DFT results

## triclinic CoPtAl$_2$ (space group P1, no. 1)
HISS results
mean density of states in a window of roughly ±0.4 eV centred on E$_F$: 0.139 states/eV per atom
spin polarization P close to the Fermi level: -15.19 %
highest spin moment of any atom: 1.706 Bohr magnetons

## trigonal Ba$_3$FeTa$_2$O$_9$ (space group P$\bar{3}$m1, no. 164), -3% isotropic strain within the (0001) plane
r2SCAN results
remark: doubtful: the run may have ended in a false, metastable or unconverged electronic or spin state
mean density of states in a window of roughly ±0.4 eV centred on E$_F$: 0.162 states/eV per atom
spin polarization P close to the Fermi level: -99.92 %